DFT results

cubic B4PN3 (P-43m)
functional: PBEsol
bulk elastic modulus: 283 GPa

monoclinic CuAl7 (C2/m), silicon-on-aluminum substitution (site 3 of 4), biaxially strained by -3.6% in the (001) plane ({111} in cubic notation), 14.3% replaced by silicon
functional: r2SCAN
density of states within about 0.4 eV of the Fermi energy: 0.333 states/eV per atom